monoclinic ZrO2 [P21/c], C on O's site next to Hf on Zr's site, charge +1, spin 1/2, on the O site with 3 Zr at a mean 2.09 Å, about C1 symmetry, nucleus: Zr with 7 O at 2.04 to 2.29 Å, 3.15 Å from the atom with the most spin
functional: DD-PBE0 on HSE06 geometries
C_Q(⁹¹Zr): -27.5 MHz
N↑ − N↓ in the atom's Voronoi cell: 0.013 electrons

ordered Hf0.5Zr0.5O2 [Pc], point defect W_{Hf}, polar orthorhombic phase, Hf and Zr in alternate (001) planes, charge -2, spin 1, about C1 symmetry, nucleus: Zr with 7 O at 2.04 to 2.27 Å, 3.42 Å from the atom with the most spin
functional: HSE06
remark: not checked against measurements; this charge is never the stable one
C_Q(⁹¹Zr): 19.1 MHz
quadrupolar asymmetry parameter η_Q: 0.32